crystal	symmetry	system	theory	remark	result
Hf3ZrO8	Pmm2	+3% biaxial strain in the (010) plane, other dimensions held	r2SCAN+rVV10	doubtful: the result may have an error that comes from the set-up or the analysis	m<sub>e</sub>* 0.98 m0
BaSrZr<sub>2</sub>O<sub>6</sub>	Amm2, orthorhombic	-	r2SCAN	-	heat of formation -3.57 eV per atom
PbCdF<sub>4</sub>	P4/mmm, tetragonal	+3% uniaxial strain along [110]	PW91	-	m<sub>e</sub>* 0.51 m0
NdFeNi<sub>4</sub>	P-6m2, hexagonal	at 8 GPa	PBEsol	-	V/N 12.8 Å³/atom